Simulation summary

crystal; symmetry; system; method; near-Fermi-level density of states (DOS, window half-width ≈ 0.2 eV) [states/eV per atom]; Fermi velocity averaged over the Fermi surface [10⁵ m/s]; total energy per atom referenced to zero strain [meV atom⁻¹]; uniaxial tensile stress (negative in compression) [GPa]
orthorhombic ordered W₀.₅Mo₀.₅N; Pmm2, orthorhombic; -0.75% strain applied along the [100] axis; LDA; 0.499; 5.735; 1.075; -4.683